Simulation summary

Within PBEsol, the neutral germanium vacancy in strontium gold germanide SrAu3Ge (space group C2/m, no. 12) (simulation box of 30 atoms) is found to have a density of states within about 0.4 eV of the Fermi level of 0.367 states/eV per atom.